DFT results

skippenite (Bi₂Se₂Te) [#166], uniaxial strain ∥ [0001]: +3.6% by rVV10 => hole effective mass (harmonic mean over directions) 0.246 m_e, energy difference ΔE with respect to the unstrained lattice 3.780 meV per atom, applied uniaxial stress (σ > 0 for tension) 1.020 GPa